Simulation summary

Calculations on the recoil ejection of I from the surface of initially bare Cu(111), then modified (added I: 4.6 per nm²) (kick along the outward normal to the I atom, which has 3 I-Cu bonds to the surface and is outermost, 0.66 nm² cell at 0 K, one trajectory after a recoil of 3.092 eV) with r2SCAN molecular dynamics yield a site-projected magnetic moment of the I (atomic spheres) at 24.76 fs of 0.00 Bohr magnetons, a site-projected magnetic moment of the I (atomic spheres) at 53.92 fs of 0.00 Bohr magnetons, a site-projected magnetic moment of the I (atomic spheres) at 88.66 fs of 0.00 Bohr magnetons, a site-projected magnetic moment of the I (atomic spheres) at 124.53 fs of 0.00 Bohr magnetons, a site-projected magnetic moment of the I (atomic spheres) at 178.34 fs of 0.00 Bohr magnetons and a site-projected magnetic moment of the I (atomic spheres) at 250.08 fs of 0.00 Bohr magnetons.